Computed values

Formula & Symmetry & System & Method & Remark & Result \\
\hline
Co$_2$PtCu$_5$ & Cmmm & neutral C interstitial (C$_{i}$), 32-atom cell & DFT (r2SCAN) & - & electronic density of states near the Fermi level (within about 0.4 eV) 0.479 states/eV per atom; degree of spin polarisation around E$_F$ -38.60 %; total magnetic moment per cell 13.99 μ_B; maximum local spin moment 1.950 μ_B \\
zinc telluride (ZnTe) & P$\bar{3}$m1 & neutral H interstitial (H$_{i}$), 36-atom cell, Zn-rich & HSE06+D3(BJ) & doubtful: it includes the strain energy of another functional's geometry & defect formation enthalpy ΔH$_f$ 2.19 eV \\
Ta$_5$Mo & P$\bar{3}$m1 & - & DFT (PBEsol) & - & elastic stiffness c33 297.7 GPa; elastic stiffness c44 73.80 GPa; Poisson's ratio ν$_H$ in the Hill approximation 0.359; polycrystalline longitudinal sound velocity 4.373 km/s; polycrystalline transverse sound velocity 2.048 km/s; θ$_D$ from the mean sound velocity 265.9 K \\
ErNiAl & P-62m & - & hybrid DFT (HSE06) & - & electronic density of states near the Fermi level (within about 0.2 eV) 0.585 states/eV per atom; degree of spin polarisation around E$_F$ 3.00 %; maximum local spin moment 3.038 μ_B \\
BaAg$_2$BiP & P4/nmm & Ag-site Au (Au$_{Ag}$) (4-fold site), 1 in 16 & DFT (r2SCAN) & - & electronic density of states near the Fermi level (within about 0.4 eV) 0.238 states/eV per atom \\
spinel zinc gallium oxide & - & Ga-site Au (Au$_{Ga}$), 12.5% Au & rSCAN & - & total magnetic moment per cell 2 μ_B; maximum local spin moment 0.887 μ_B \\
CdInPS & R3m & (11-20) surface, 6.2 Å film & TASK & - & E$_{vac}$ − E$_{CBM}$ 3.37 eV \\
Zr$_2$CuS$_4$ & I4$_1$/amd & Cu-site Au (Au$_{Cu}$), 1 in 4 & WC & - & electronic density of states near the Fermi level (within about 0.4 eV) 0.386 states/eV per atom \\